DFT results

MgCd5SeTe5 in Pm, substitutional P impurity at the Te site (site 1 of 5), site fraction 1/10 by SCAN+rVV10 (remark: doubtful: it includes the strain energy of another functional's geometry) -> substitution energy E_sub 1.5 eV
Cu2HgSiSe4 in Pmn21 by r²SCAN -> lattice parameter along the a axis 8.039 Å, cell parameter along the b axis 6.811 Å, c 6.591 Å